Computed values

| Formula | Space group | System | Theory | Remark | Result |
|---|---|---|---|---|---|
| amorphous InGaZnO_x (In/Ga/Zn molar ratio 1/1/4) | - | O atom (bonded to 3 Zn; 2.20 Å from the defect) at an O vacancy holding two H (charge +2; as one H on metal and a hydroxyl; the missing O was bonded to 4 Zn; nearest metals Zn at 2.0 Å, Zn at 2.3 Å, Zn at 2.3 Å, Zn at 2.3 Å and Zn at 3.5 Å) | r2SCAN | not checked against measurements; a learned potential made the glass; without the cell's charged background, about 0.2 eV higher per unit of positive charge; with the core hole its sign may differ | initial-state oxygen 1s core-electron binding energy minus its mean value in the film without defects -0.65 eV; defect-induced initial-state shift in the O 1s binding energy of the same atom -0.18 eV |
| melt-quenched amorphous InGaZnO4 (quench rate 3 K/ps) | - | O atom (bonded to 1 In, 1 Ga and 1 Zn; 3.69 Å from the defect) at interstitial H (charge -1; as a hydroxyl; nearest metals Ga at 2.5 Å, Zn at 2.5 Å, In at 2.6 Å, In at 2.6 Å and Zn at 3.3 Å) | r2SCAN | such values missed their lab check; a learned potential made the glass; it may ionize in a larger cell; metals trap two of the electrons, and in HSE06 such forms are almost never as stable as charge +1 | ¹⁷O quadrupolar coupling constant C_Q 4.23 MHz; quadrupolar asymmetry 0.29 |
| electron-impact dissociative attachment of VH4 gas forming VH3 and H⁻ | - | - | r2SCAN-D4//ωB97X-D3(BJ) | not checked against measurements | thermodynamic energy threshold E_thr at 0 K 1.12 eV |
| Cl solute at an asymmetric (10 -6 -4 1)/(8 -6 -2 -9) boundary (θ = 70°) in HCP Ru | - | lowest arrangement found, 7.94 solute atoms per nm² | PBEsol | not checked against measurements; the solute changed the boundary's structure; a lower structure may exist | mean E_seg per solute from the lowest-energy site in bulk Ru, negative if bound -3.71 eV |
| N_O in amorphous In-Ga-Zn-O (In:Ga:Zn = 1:3:2) | - | site average, E_F at the conduction-band edge, referenced to ½N2 and ½O2 | DD-PBE0 | a learned potential made the glass; not checked against measurements, and a related check on crystals missed | formation energy in charge state +1 6.45 eV; formation energy in charge state -1 3.11 eV |
| amorphous HfO2 with 6.7×10¹⁴ OH/cm² | - | reaction O-H* + Hf(NEtMe)4 → O-Hf(NEtMe)3* + HNEtMe (Hf(NEtMe)4 = tetrakis(ethylmethylamido)hafnium) at a full inhibitor layer of butylphosphonic acid (bound by BuPO3H2 + OH* → PC4H10O3* + H2O; 3.3 per nm²), less one molecule per cell,, A = 1.19 nm² per cell | ωB97M-V//r2SCAN+rVV10 | not checked against measurements; one patch of a glass that a learned potential made | E_TS − E(separated reactants) -1.28 eV; activation barrier from the adsorbed state 0.15 eV; E_TS(inhibited) − E_TS(uninhibited), each at its best site 0.97 eV; final-state energy with products adsorbed, relative to reactants at infinite separation -1.52 eV; overall energy change of reaction from isolated reactants to isolated products -1.82 eV |
| CHNH* dissociation to CNH* + H* on the CoSi(100) surface exposing both Co and Si | - | - | rev-vdW-DF2 | not checked against measurements | reaction energy for separately adsorbed reactants and products 0.29 eV |
| TiSnSb | Fddd, orthorhombic | r2SCAN-relaxed structure, a < b < c | HSE06 + Boltzmann transport with a constant mean free path | not checked against measurements | relative resistivity change in a transverse magnetic field (orbital effect, averaged over three axes, B times mean free path of 100 T nm) 2.0 %; relative resistivity change in a transverse magnetic field (orbital effect, averaged over three axes, B times mean free path of 1000 T nm) 54 %; orbital LMR at B × MFP = 100 T nm (mean of three axes) 0.86 %; orbital LMR at B × MFP = 1000 T nm (mean of three axes) 15 % |
| structurally distorted (100)-oriented cubic TaN with a bare surface | - | Si atom (in Cl2HSi; bonded to H and 2 Cl, and to Ta of the surface) of reacted SiHCl3 (split into Cl2HSi (on Ta) and Cl (on Ta)), 0.65 nm⁻² coverage | PBEsol ΔSCF on r2SCAN+rVV10 geometries | its lab check passed, but had no case like this; the thin slab distorts; the surface is metastable, as it has a lower form; the slab is probably too thin, so it may be 0.4 eV off; other products may be lower | Si 2p3/2 XPS peak position on a Fermi-referenced binding-energy scale calibrated with one measured line 101.39 eV |
| Pca2₁ HfO2 with Gd on 3.12% and Nb on 3.12% of the cation sites | - | zero external stress, one Hf30GdNbO64 SQS supercell, one domain, index 1 for the long axis and 3 for the polar axis, pointing along P relative to fluorite | HSE06 | not checked against measurements | piezoelectric stress constant e33 -1.35 C m⁻²; piezoelectric stress constant e31 -2.09 C m⁻²; piezoelectric stress constant e32 -1.49 C m⁻²; piezoelectric stress constant e15 -0.34 C m⁻²; piezoelectric stress constant e24 0.58 C m⁻² |
| Mo(110) with 3.6×10¹⁴ Cl/cm² on its terrace | - | etch step *MoCl2 + *Cl → MoCl3(g) (the Mo is an adatom, and takes Cl from the terrace), surface area of 1.12 nm² per cell | rev-vdW-DF2//r2SCAN+rVV10 | not checked against measurements; a higher saddle may lie on the way; other bonds change too | reaction barrier 1.20 eV; E_TS − E_products(ads) 0.07 eV |
| neutral Ni atom interacting with a neutral Ga atom in vacuum | - | lowest-energy electronic solution found, interaction potential in units of the bare nucleus–nucleus Coulomb energy | scalar-relativistic r2SCAN | not checked against measurements | screening function φ(2 Å) -0.000292 |